Formula, Space group, Method, Result
Y2FeAlO6, P21/c, r2SCAN+U, rms displacement along one axis at 0 K (Y) 0.035 Å; rms displacement along one axis at 0 K (Fe) 0.037 Å; rms displacement along one axis at 0 K (Al) 0.042 Å; rms displacement along one axis at 0 K (O) 0.053 Å
CsIn3O5, No. 62, r²SCAN, rms displacement along one axis at 0 K (Cs) 0.045 Å; rms displacement along one axis at 0 K (In) 0.035 Å; rms displacement along one axis at 0 K (O) 0.058 Å
pentaniobium trisilicide, No. 140, r²SCAN, rms displacement along one axis at 0 K (Nb) 0.033 Å; rms displacement along one axis at 0 K (Si) 0.046 Å
KBS2O8, No. 130, r²SCAN, rms displacement along one axis at 0 K (K) 0.064 Å; rms displacement along one axis at 0 K (B) 0.055 Å; rms displacement along one axis at 0 K (S) 0.044 Å; rms displacement along one axis at 0 K (O) 0.062 Å